compound & symmetry & case & functional & E$_{vac}$ − E$_{CBM}$ [eV] & measured \\
\hline
CaHOF & Pmn21 & (100) surface, 10.6 Å film & rVV10 & 2.0 & - \\
monoclinic CrPS$_{3}$Te & C2/m, no. 12 & atomically thin sheet, 2 layers & HSE06 & 4.8 & - \\
rhombohedral MgZn$_{4}$S$_{3}$Te$_{2}$ & R3m, no. 160 & (11$\bar{2}$0) facet, 6.0 Å film & PBEsol & 3.5 & - \\
Cs2NH5 & Cm & (010) surface, 8.8 Å film & r²SCAN & 0.3 & - \\
Cs$_{3}$Rb$_{2}$I$_{5}$ & - & (100)-oriented film, about 8 Å thick ({211} on the underlying cubic axes), with Na for the outermost Cs & HSE06 & 1.8 & - \\
CsAsH2 & Cm & (010) surface, 14.8 Å film & LDA & 2.1 & - \\
Rb2AgPS4 & P-1 & (100) surface, 11.5 Å film & HSEsol & 1.4 & - \\
GeRhTe3 & R-3 & sheet, 2 layers & r²SCAN & 4.4 & - \\
Zn3Se2Te & I-4m2 & (100) surface, 8.2 Å film & r²SCAN+SOC & 3.6 & - \\
tetragonal Mg$_{2}$AgGaS$_{4}$ & I$\bar{4}$2m, no. 121 & (100) facet, 5.7 Å film & TASK & 3.4 & - \\
trigonal Zn$_{3}$S$_{2}$Te & P3m1, no. 156 & (11$\bar{2}$0) facet, 4.0 Å film & HSE06 & 2.8 & - \\
rocksalt lithium iodide & - & (110) facet, 8.4 Å film & PBEsol & 2.1 & LiI (Fm-3m): electron affinity 1.4 eV \\
monoclinic LaTeO$_{4}$F & C2/m, no. 12 & (110) facet, 11.8 Å film & HISS & 4.7 & - \\
tetragonal silver orthosilicate & P4$_{2}$/n, no. 86 & (001) facet, 9.3 Å film & r²SCAN & 5.7 & - \\
monoclinic CsVCl$_{6}$ & C2/m, no. 12 & (010) facet, 6.9 Å film & WC & 5.8 & - \\
monoclinic Y$_{2}$Sc$_{3}$GaN$_{6}$ & C2/m, no. 12 & (100) facet, 13.7 Å film & vdW-DF-cx & 2.5 & - \\
orthorhombic VCu$_{3}$O$_{6}$ & Cmc2$_{1}$, no. 36 & (100) facet, 7.9 Å film & r²SCAN & 6.7 & - \\
monoclinic SnGeBi$_{4}$Te$_{8}$ & P2/m, no. 10 & atomically thin sheet, 1 layer & r²SCAN+rVV10 & 4.2 & - \\
tetragonal Sr$_{2}$Sb$_{2}$Te & I4/mmm, no. 139 & (100) facet, 4.3 Å film & r²SCAN & 3.1 & - \\
rhombohedral Al$_{5}$P$_{3}$AsSb & R3m, no. 160 & (11$\bar{2}$0) facet, 6.0 Å film & r²SCAN+rVV10 & 5.0 & - \\
CuAlSe2 & R3m & (11-20) surface, 11.9 Å film & rMS-RPBEl & 4.0 & - \\
CsIF & I4/mmm & (110) surface, 6.2 Å film & HSE12 & 2.4 & - \\
HgGa4As4S & R3m & (11-20) surface, 8.0 Å film & AM05 & 3.7 & - \\
rhombohedral chromium disulfide & R3m, no. 160 & atomically thin sheet, 1 layer & HISS & 5.3 & - \\